CdPb3S4 [Pm-3m] was studied in SCAN+rVV10 (remark: doubtful: the cell and its end members may not have kept one structure), where its E_mix (ref. PbS and CdS, both Fm-3m) equals 53.88 meV/atom.
Within DFT (PBEsol), CdPbS2 [C2/m] (remark: doubtful: the cell and its end members may not have kept one structure) is found to have an E_mix (ref. PbS and CdS, both Fm-3m) of 19.67 meV/atom.
Within DFT (r2SCAN), Cd3PbS4 [Pm-3m] (remark: doubtful: it includes the strain energy of another functional's geometry) is found to have an E_mix (ref. PbS and CdS, both Fm-3m) of 58.17 meV/atom.